First-principles data

Q: What does r2SCAN meta-GGA give for tetragonal VRhAl5 (No. 123)?
A: The electron occupation of the 3d subshell per vanadium atom is 4.1, the occupied V 3d band center relative to the Fermi level is -1.65 eV, the electron occupation of the 4d subshell per rhodium atom is 8.6, the occupied Rh 4d band center relative to the Fermi level is -3.60 eV, the electron occupation of the 3p subshell per aluminum atom is 2.2 and the occupied Al 3p band center relative to the Fermi level is -3.95 eV.

Task: estimate the r2SCAN meta-GGA result for orthorhombic TiPd4Au (No. 67).
Answer: electron occupation of the 3d subshell per titanium atom 2.6, occupied Ti 3d band center relative to the Fermi level -2.44 eV, electron occupation of the 4d subshell per palladium atom 9.3, occupied Pd 4d band center relative to the Fermi level -2.80 eV, electron occupation of the 5d subshell per gold atom 9.6 and occupied Au 5d band center relative to the Fermi level -4.83 eV

Q: What does r²SCAN+rVV10 give for cubic Cs2NaRhI6 (No. 225)?
A: The electron occupation of the 5p subshell per cesium atom is 6.0, the normalized first moment of the occupied Cs 5p projected density of states about the VBM is -7.45 eV, the electron occupation of the 4d subshell per rhodium atom is 8.2, the normalized first moment of the occupied Rh 4d projected density of states about the VBM is -2.06 eV, the electron occupation of the 5p subshell per iodine atom is 5.4 and the normalized first moment of the occupied I 5p projected density of states about the VBM is -1.60 eV.

Q: What does r2SCAN meta-GGA give for monoclinic CrSnS2 (No. 12)?
A: The average partial charge on chromium by Bader partitioning is 1.40 e, the average partial charge on tin by Bader partitioning is 0.51 e and the average partial charge on sulfur by Bader partitioning is -0.96 e.

Task: estimate the r2SCAN meta-GGA result for LiPd2Sn (Fm-3m).
Answer: interband ε2 at 3 eV 5.8 and interband ε2 at 5 eV 5.7

Q: What does r²SCAN+U shifted to the HSE06 gap give for tetragonal YMnO4 (No. 141)?
A: The refractive index extrapolated to infinite wavelength is 2.09, the ε∞ is 4.37, the refractive index at 589 nm is 2.17, the double refraction at long wavelengths is 0.209, the birefringence at 589 nm is 0.237 and the Abbe number is 17.

Task: estimate the r2SCAN meta-GGA result for orthorhombic La6Mg5Ga (No. 65).
Answer: unscreened plasma energy of the conduction electrons 2.37 eV, minimum Drude plasma frequency over polarization directions 1.97 eV, lowest plasmon energy ħω_pl 10.61 eV, Q_LSP (−ε′/ε″) at 633 nm 0.36, αs (opaque sample) 40 % and T_lum (film thickness 10 nm) 25 %

Q: What does HSE06 hybrid DFT give for monoclinic Cs2Li2HfS4 (No. 12)?
A: The theoretical min. direct gap is 2.48 eV, the theoretical electronic band gap Eg with SOC included is 2.45 eV and the theoretical SOC-corrected minimum direct gap is 2.45 eV.